cubic InP (F-43m), P vacancy, charge +1 | PBEsol (remark: a lower structure may have been missed; this charge state may not be the stable one) | distance from the vacancy site to its 2 nearest In neighbors: 2.15 Å | d(vac–In) for the 3rd–4th nearest In atoms: 2.93 Å